DFT results

r²SCAN+rVV10 gives monoclinic In₂PaCl₆ [P2₁/c] a shortest Pa–Cl bond length of 2.64 Å and a shortest In–Cl bond length of 3.17 Å.
r2SCAN meta-GGA predicts that orthorhombic Ca₅YMg₄ [Pmmm] has a DOS(EF) of 0.82 per eV per atom.
r2SCAN meta-GGA gives orthorhombic AgInSn [Ima2] a DOS(EF) of 0.40 per eV per atom.
r2SCAN meta-GGA predicts that WC-type VN [P-6m2] has a Bader volume averaged over V sites of 7.8 Å^3 and a Bader volume averaged over N sites of 9.1 Å^3.
r2SCAN meta-GGA gives LiZn3F8 [Cm] a ρλ along the worst axis of 683 ×10⁻¹⁶ Ω m² and a spin polarisation of the current of -96 %.
r2SCAN meta-GGA predicts that rhombohedral Sc₃Ni₈Zn [R3m] has an unscreened plasma frequency of 3.16 eV, a vF,rms of 2.83 ×10⁵ m/s, a figure of merit ρ0λ of 14.4 ×10⁻¹⁶ Ω m², a lowest plasma frequency ωp of 3.16 eV, a maximum Drude plasma frequency of 3.17 eV and a best-axis ρλ of 14.2 ×10⁻¹⁶ Ω m².
r²SCAN+rVV10 predicts that Zn2TeSe [Cm] has a slope of Eg versus pressure of 67.1 meV/GPa, a computed band-gap deformation potential dE_g/d ln V of -3.97 eV, a computed slope of the minimum direct gap vs. ln(V/V0) of -3.97 eV and a bulk modulus B of 59.2 GPa. As measured, ZnSe0.5Te0.5 (alloy, F-43m) has a pressure slope of the gap of 76 meV/GPa.
r²SCAN+rVV10 gives Pb2US4Br [C2/m] a spacing between the uppermost valence band and the next one of like spin of 0.03 eV.
r2SCAN meta-GGA predicts that Mg2Cu [I4/mcm] has an unscreened plasma frequency of 6.98 eV, a vF,rms of 10.1 ×10⁵ m/s, a figure of merit ρ0λ of 10.8 ×10⁻¹⁶ Ω m², a lowest plasma frequency ωp of 6.70 eV, a maximum Drude plasma frequency of 7.12 eV and a best-axis ρλ of 10.5 ×10⁻¹⁶ Ω m².
r2SCAN meta-GGA gives trigonal La₂Pd₃PtGa₂ [P3m1] a Bader volume averaged over La sites of 21.7 Å^3, a Bader volume averaged over Pd sites of 21.2 Å^3, a Bader volume averaged over Pt sites of 24.4 Å^3 and a Bader volume averaged over Ga sites of 16.7 Å^3.
r2SCAN meta-GGA gives tetragonal HfRhIrIn [I-4m2] an unscreened plasma frequency of 4.95 eV, a vF,rms of 8.24 ×10⁵ m/s, a figure of merit ρ0λ of 16.8 ×10⁻¹⁶ Ω m², a lowest plasma frequency ωp of 1.91 eV, a maximum Drude plasma frequency of 8.14 eV and a best-axis ρλ of 6.29 ×10⁻¹⁶ Ω m².
r²SCAN+U gives orthorhombic FrZnMnF₆ [Imma] an average volume per atom of 16 Å³/atom.
r2SCAN meta-GGA predicts that tetragonal Zr₄RuZn₃ [P4/mmm] has a shortest Zr–Ru bond length of 2.83 Å and a shortest Zr–Zn bond length of 2.87 Å.
r2SCAN meta-GGA predicts that Hf2Se3 [C2/m] has a Hf 5d PDOS at EF (states/eV/Hf atom) of 0.87 and a Se 4p PDOS at EF (states/eV/Se atom) of 0.10.
r2SCAN meta-GGA gives orthorhombic MoCrAs₂ [Pmc2₁] a shortest Cr–As bond length of 2.45 Å and a shortest Mo–As bond length of 2.54 Å.
r2SCAN meta-GGA predicts that monoclinic Cu₂ZnGeTe₂S₂ [C2] has an Eg (r2SCAN, no SOC) of 0.38 eV.
r2SCAN meta-GGA gives tetragonal CrMn₂GeN [P-4m2] a n(Cr 3d) per atom summed over filled states of 4.9, a centroid of the occupied Cr 3d PDOS (EF = 0) of -2.48 eV, a n(Mn 3d) per atom summed over filled states of 5.5, a centroid of the occupied Mn 3d PDOS (EF = 0) of -3.25 eV, a n(Ge 4s) per atom summed over filled states of 1.6 and a centroid of the occupied Ge 4s PDOS (EF = 0) of -9.22 eV.
r2SCAN meta-GGA gives MgPd2Pt [P4/mmm] (remark: metallic, and in good metals electrons carry most of the heat) a κe (Wiedemann–Franz, 300 K) of 64 W m-1 K-1, a bulk/shear modulus ratio of 3.29, a speed of sound (longitudinal) of 4.39 km s⁻¹, a shear sound velocity of 2.04 km s⁻¹, a mean sound speed of 2.30 km s⁻¹, a Debye temperature of 277 K and a minimum lattice thermal conductivity of 0.77 W m-1 K-1.
r2SCAN meta-GGA predicts that Rh2AgSn4 [R-3m] has an average volume per atom of 21 Å³/atom.
r2SCAN meta-GGA predicts that monoclinic Cu₃Ag [P2₁/m] has a Bader volume averaged over Cu sites of 12.0 Å^3 and a Bader volume averaged over Ag sites of 16.0 Å^3.
HSE06 hybrid DFT predicts that triclinic C₃₄H₂₆F₂N₁₀O₄Pd [P-1] has a computed smallest direct gap of 2.12 eV and a computed band-gap energy (incl. SOC) of 2.12 eV.
r2SCAN meta-GGA predicts that orthorhombic Rh₈SnGe₂ [Immm] has a width of the hyperbolic region of 0.00 eV and an average imaginary part of the interband relative permittivity (800–2500 nm) of 60.
r2SCAN meta-GGA predicts that Na3LiNp2O6 [P-1] has a hole eff. mass (17° from ab-plane normal) of 10 mₑ.
r2SCAN meta-GGA gives orthorhombic NaCeNiS₃ [Cmcm] an average volume per atom of 22 Å³/atom.